Computed values

compound & symmetry & case & method & remark & result \\
\hline
Cs$_{2}$TeI$_{6}$ (cesium hexaiodotellurate(IV)) & Fm-3m, No. 225 & - & r²SCAN+D3(BJ)-ATM & - & lowest optical phonon frequency at Γ (imaginary shown as negative) 14.03 cm^-1; mean electronic dielectric constant ε$_{∞}$ 5.056; long-wavelength index of refraction (isotropic average) 2.248; linear birefringence (e-ray index minus o-ray index) 0.000 \\
TlHBr$_{2}$ & I4/mcm, No. 140 & - & PET-OMat-S (machine-learned potential) & - & lowest optical phonon frequency at Γ (imaginary shown as negative) 22.35 cm^-1 \\
Sn3Zn3Se5Te & P4mm & - & PET-OMAD-S (machine-learned potential) & - & lowest optical phonon frequency at Γ (imaginary shown as negative) -107.5 cm^-1 \\
Cu2GeO3 & Cc & - & SevenNet-l3i5 (machine-learned potential) & doubtful: it relaxed to a cell whose proportions differ from the given one's by over 8% & lowest optical phonon frequency at Γ (imaginary shown as negative) 41.66 cm^-1 \\
Mo$_{3}$Te$_{2}$S$_{2}$ & C2/m, No. 12 & - & MACE-MPA-0 (machine-learned potential) & - & lowest optical phonon frequency at Γ (imaginary shown as negative) 80.60 cm^-1 \\
Li$_{2}$CdIn & F-43m, No. 216 & - & DFT (PBEsol) & - & lowest optical phonon frequency at Γ (imaginary shown as negative) 124.2 cm^-1 \\
Pb$_{3}$Sn$_{2}$HgS$_{6}$ & C2/m, No. 12 & - & HSE06 hybrid DFT & - & lowest optical phonon frequency at Γ (imaginary shown as negative) -57.21 cm^-1 \\
Li2CdSiSe4 & I-42m & - & SevenNet-0 (machine-learned potential) & - & lowest optical phonon frequency at Γ (imaginary shown as negative) 54.33 cm^-1 \\
C$_{8}$H$_{8}$Br$_{4}$ & P2$_{1}$/c, No. 14 & at 1.5 GPa & r²SCAN+D3(BJ) & - & lowest optical phonon frequency at Γ (imaginary shown as negative) 37.61 cm^-1 \\
BaMgBiTaO$_{6}$ & F-43m, No. 216 & - & MACE-MPA-0 (machine-learned potential) & - & lowest optical phonon frequency at Γ (imaginary shown as negative) -241.6 cm^-1 \\
SnMoS$_{4}$ & Cm, No. 8 & - & rVV10 & - & lowest optical phonon frequency at Γ (imaginary shown as negative) -25.43 cm^-1 \\
Pt$_{2}$NiCu$_{2}$Al$_{5}$ & Cm, No. 8 & - & MACE-MPA-0 (machine-learned potential) & - & lowest optical phonon frequency at Γ (imaginary shown as negative) 80.04 cm^-1 \\
TiPt$_{3}$Au$_{2}$ & Cmmm, No. 65 & - & DFT (PBEsol) & - & lowest optical phonon frequency at Γ (imaginary shown as negative) 84.49 cm^-1 \\
In$_{6}$GaP$_{7}$ & R3, No. 146 & - & SevenNet-l3i5+D3(BJ) (machine-learned potential) & - & lowest optical phonon frequency at Γ (imaginary shown as negative) 76.83 cm^-1 \\
C$_{6}$HBr$_{2}$N$_{3}$O$_{6}$ & C2, No. 5 & at 4.5 GPa & rVV10 & - & lowest optical phonon frequency at Γ (imaginary shown as negative) 51.69 cm^-1 \\
BaMg$_{2}$La & Fm-3m, No. 225 & - & SevenNet-0 (machine-learned potential) & - & lowest optical phonon frequency at Γ (imaginary shown as negative) 72.77 cm^-1 \\
C$_{2}$H$_{12}$F$_{6}$N$_{6}$Ti & C2/m, No. 12 & at 2 GPa & rVV10 & - & lowest optical phonon frequency at Γ (imaginary shown as negative) 57.59 cm^-1 \\
La$_{2}$AgSi & Fm-3m, No. 225 & - & HSE06 hybrid DFT & - & lowest optical phonon frequency at Γ (imaginary shown as negative) 75.84 cm^-1 \\
Rb$_{2}$HCl & P4/mmm, No. 123 & - & PET-OMAD-S (machine-learned potential) & - & lowest optical phonon frequency at Γ (imaginary shown as negative) 36.24 cm^-1 \\
BaCo$_{2}$Pb$_{2}$ & I4/mmm, No. 139 & - & PET-OMat-S (machine-learned potential) & - & lowest optical phonon frequency at Γ (imaginary shown as negative) 20.65 cm^-1 \\
Fr3CuAg2As2 & C2/m & - & PET-MAD-S 1.6 (machine-learned potential) & - & lowest optical phonon frequency at Γ (imaginary shown as negative) 25.70 cm^-1 \\
CrMoS$_{4}$Cl & P4/nmm, No. 129 & - & r²SCAN+rVV10 & - & lowest optical phonon frequency at Γ (imaginary shown as negative) -99.33 cm^-1 \\
Ca$_{2}$CPNIBr & Pm, No. 6 & - & MACE-MPA-0 (machine-learned potential) & - & lowest optical phonon frequency at Γ (imaginary shown as negative) 36.95 cm^-1 \\
Cu$_{2}$AlGaSSe$_{3}$ & P1, No. 1 & - & DFT (PBEsol) & - & lowest optical phonon frequency at Γ (imaginary shown as negative) 63.98 cm^-1 \\
MnRu$_{2}$Li & Fm-3m, No. 225 & - & MACE-MPA-0 (machine-learned potential) & not the ground state & lowest optical phonon frequency at Γ (imaginary shown as negative) 142.0 cm^-1 \\
Ge$_{2}$SSe & - & isolated sheet & PET-OMat-S (machine-learned potential) & doubtful: it relaxed to a cell whose proportions differ from the given one's by over 8% & lowest optical phonon frequency at Γ (imaginary shown as negative) 74.68 cm^-1 \\
NiAgCuAl$_{5}$ & P3m1, No. 156 & - & MACE-MPA-0 (machine-learned potential) & - & lowest optical phonon frequency at Γ (imaginary shown as negative) 59.07 cm^-1 \\
MoCuO$_{4}$ & Cmmm, No. 65 & - & HSE06 hybrid DFT & - & lowest optical phonon frequency at Γ (imaginary shown as negative) -307.0 cm^-1 \\
Sr$_{3}$Ca$_{3}$As$_{4}$N$_{2}$ & P-62m, No. 189 & - & PET-OMAD-S+D3(BJ) (machine-learned potential) & - & lowest optical phonon frequency at Γ (imaginary shown as negative) 72.22 cm^-1 \\
Ca$_{3}$Ga$_{2}$O$_{6}$ & I4/mmm, No. 139 & - & vdW-DF3-opt1 & - & lowest optical phonon frequency at Γ (imaginary shown as negative) 69.59 cm^-1 \\
Pd$_{2}$HfGe$_{2}$ & I4/mmm, No. 139 & - & SevenNet-l3i5 (machine-learned potential) & - & lowest optical phonon frequency at Γ (imaginary shown as negative) 52.86 cm^-1 \\
Ba$_{5}$BiPO$_{2}$ & Cm, No. 8 & - & SevenNet-0+D3(BJ) (machine-learned potential) & - & lowest optical phonon frequency at Γ (imaginary shown as negative) 43.81 cm^-1 \\